| Formula | Space group | Case | Functional | Remark | Result |
|---|---|---|---|---|---|
| the transition state of the gas-phase protolysis Ru(CH2CHCH2)2(cod) + HCl → Ru(CH2CHCH2)(cod)Cl + CH3CHCH2 | - | singlet path, step 2 of 2; cod: 1,5-cyclooctadiene | ωB97X-D3(BJ) | - | H-C distance (bond that the reaction forms) 1.12 Å; H-C Mayer bond order (bond that the reaction forms) 0.83 |
| hydroxyl-covered (0001) facet of hexagonal-phase La2O3 (10.0 OH/nm²) | - | band of the O-H stretch of weakly hydrogen-bonded OH bonded to two La (one mode per cell) at the reacting site before the step O-H* + HfCl4 → O-HfCl3* + HCl, supercell cross-section 1.2 nm² | r2SCAN+rVV10 | such values missed their lab check in r2SCAN+rVV10; one of several forms of this termination | harmonic wavenumber 3796 cm-1; harmonic wavenumber with D in place of H 2762 cm-1 |
| aqueous conversion of [In(C2H3O2)3(H2O)3] (octahedral, singlet, ligand bound by 3 carboxyl O) to [In(C2H3O2)3(H2O)] (capped trigonal prismatic, singlet, ligand bound by 6 carboxyl O) | - | balanced by liquid water; ligand, in any protonation state: acetate | LC-ωPBE-D3(BJ)/SMD//B3LYP-D4 with no outer waters | not checked against measurements | standard Gibbs energy change at 25 °C -10.2 kJ/mol |
| amorphous ternary oxide containing gallium and zinc in a mole ratio of 2 to 1 | - | O atom (bonded to 3 Ga; 2.77 Å from the defect) at an O vacancy holding one H (charge +1; as H on metal; the missing O was bonded to 2 Ga and 1 Zn; nearest metals Zn at 1.9 Å, Ga at 2.0 Å, Ga at 2.5 Å, Ga at 3.1 Å and Ga at 3.2 Å) | r²SCAN | not checked against measurements; a learned potential made the glass; without the cell's charged background, about 0.2 eV higher per unit of positive charge; with the core hole its sign may differ | initial-state O 1s binding-energy shift (relative to its element's mean in the defect-free film) 0.86 eV; initial-state O 1s binding-energy shift (relative to the same atom without the defect) 0.31 eV |
| beryllium telluride (BeTe) | #216 | tensile axis ∥ [100], all other σ_ij = 0 | r²SCAN | - | distance between the Be-Te neighbours that the load stretches most (at 0% tensile strain) 2.452 Å; distance between the Be-Te neighbours that the load stretches most (at 1% tensile strain) 2.456 Å; distance between the Be-Te neighbours that the load stretches most (at 2.5% tensile strain) 2.462 Å; distance between the Be-Te neighbours that the load stretches most (at 5% tensile strain) 2.474 Å; distance between the Be-Te neighbours that the load stretches most (at 7.5% tensile strain) 2.488 Å; distance between the Be-Te neighbours that the load stretches most (at 10% tensile strain) 2.503 Å |
| Ru | #194 | ordered substitutional alloy with V occupying 1/16 of the Ru sites, charge-neutral Ru15V cell with P-6m2 symmetry, under [0001] uniaxial tensile stress, remaining stresses zero | r²SCAN | - | volume change (at 1% tensile strain) 0.5 %; volume change (at 2.5% tensile strain) 1.4 %; volume change (at 5% tensile strain) 3.0 %; volume change (at 7.5% tensile strain) 4.6 %; volume change (at 8.8% tensile strain) 5.4 %; volume change (at 10% tensile strain) 6.2 % |
| ordered Hf0.5Zr0.5O2 | #7 | F replacing O complexed with Si replacing Hf, polar orthorhombic phase, Hf and Zr in alternate (001) planes, charge 0, spin 1/2, on the O site with 2 Hf and 1 Zr at a mean 2.11 Å, about C1 symmetry, nucleus: Hf with 7 O at 2.03 to 2.26 Å, 3.39 Å from the atom with the most spin | r2SCAN on HSE06 geometries | this charge is never the stable one; the isotropic part lacks core polarization | isotropic ¹⁷⁷Hf hyperfine coupling a 15.6 MHz; axial ¹⁷⁷Hf hyperfine coupling b (A∥ = a + 2b) 0.95 MHz |
| HfSiO4 | I41/amd | B on Si's site next to Si on Hf's site, charge -2, spin 1/2, about Cs symmetry, nucleus: O with 1 Si at 1.61 Å and 1 Hf at 2.10 Å, 2.37 Å from the atom with the most spin, mean of 2 alike | HSE | - | principal ¹⁷O hyperfine value (smallest in size) -76.9 MHz; principal ¹⁷O hyperfine value (middle in size) -77.0 MHz; principal ¹⁷O hyperfine value (largest in size) -95.1 MHz; core-polarization part of the isotropic ¹⁷O hyperfine coupling 3.50 MHz |
| alpha-Al2O3 | #167 | Hf replacing Al complexed with Zn replacing Al, charge +1, spin 1/2, about C1 symmetry, nucleus: Hf with 6 O at 1.99 to 2.09 Å, part of the defect, 3.98 Å from the atom with the most spin | DD-PBE0 on HSE06 geometries | HSE06, which gave the structure, may spread the hole too far; the isotropic part lacks core polarization | isotropic ¹⁷⁷Hf hyperfine coupling a -3.27 MHz; axial ¹⁷⁷Hf hyperfine coupling b (A∥ = a + 2b) 0.09 MHz |
| reactant complex of the gas-phase ligand exchange Pt(CH3)2(cod) + Al(N(CH3)2)3 → Pt(N(CH3)2)(CH3)(cod) + Al(N(CH3)2)2(CH3) | - | singlet; cod: 1,5-cyclooctadiene | ωB97X-D3(BJ) | - | Pt-C distance (bond that the reaction breaks) 2.06 Å; Pt-C Mayer bond order (bond that the reaction breaks) 0.95; Al-N distance (bond that the reaction breaks) 1.79 Å; Al-N Mayer bond order (bond that the reaction breaks) 1.04; Pt-N distance (bond that the reaction forms) 4.05 Å; Pt-N Mayer bond order (bond that the reaction forms) 0.03 |
| monoclinic HfO2 (P21/c) alloyed with Ba and W at 3.12% and 3.12% of the metal sites, respectively | - | stress-free, Hf30BaWO64 SQS supercell, one configuration | r²SCAN | - | mean static permittivity (at fixed strain) 19.3; lowest principal static permittivity (at fixed strain) 15.7; middle principal static permittivity (at fixed strain) 20.3; highest principal static permittivity (at fixed strain) 22.1 |
| near-interface Ge dangling-bond defect backed by one Ge and two O in GeO2 on Ge(001) (model 2) | - | 1.1 Å into the amorphous GeO2 from interface 1, total charge 0, reaction: Ge-H + H2O → Ge-OH + H2 | HSE | one path at one site in one model; an end point may not be fully relaxed; more than one step, with one saddle converged; not checked against measurements | energy of the transition state relative to the neutral passivated site alone and H2O in the gas 1.46 eV |